Computed values

BaCuP₂O₇ in P1̄, No. 2, neutral point defect V(O) (site 4 of 7), 44-atom host supercell by HSE06 → calculated widest gap near the Fermi level 3.648 eV, calculated gap between filled and empty levels 3.648 eV, net spin moment of the cell 4 μB, largest spin moment on one atom 0.804 μB